Calculated properties

Crystal	Space group	Case	Theory	Remark	Result
ZrTeS<sub>4</sub>	-	two-dimensional structure	HSE12s	-	ionization potential 6.48 eV
V10Mn	C2/m	(100) surface, 20.6 Å film	LDA	-	work function 4.18 eV
NiPtO<sub>2</sub>	-	(11-20)-oriented film, approximately 7 Å thick, indexed in the ordered unit cell, with Hg on the outermost Ni sites	HSE06	doubtful: the cells may be in different spin or electronic states, so their differences needn't come from the stated change	electronic DOS in a window of about ±0.2 eV centered on the Fermi energy 0.196 states/eV per atom
Te<sub>4</sub>As<sub>3</sub>PS<sub>2</sub>	Cm	-	rVV10	-	formation energy -0.04 eV per atom